First-principles data

TASK predicts that ordered Mn2Ga0.5Al2.5 (No. 12) has a N(E) within ~0.2 eV of E_F of 0.382 states/eV per atom, a spin polarization P close to the Fermi level of -25.10 % and a highest spin magnetic moment among all atomic sites of 3.434 Bohr magnetons.
MS-B86bl predicts that Ag4AlGa (Pmc21) (remark: doubtful: it includes the strain energy of another functional's geometry) has a ΔE_f of -0.1 eV/atom.
PBEsol predicts that an aluminum-on-indium substitution (site 1 of 3) in In3Ga3As2Sb4 (No. 156) (substituted fraction x = 1/9) has an energy of substitution of -0.3 eV.
r2SCAN+D3(BJ) gives a titanium-on-scandium substitution (8-fold site) in Sc4AgZnGa2 (No. 166) (substituted fraction x = 1/16) (remark: doubtful) a total spin moment m_s of the cell of 2.428 Bohr magnetons.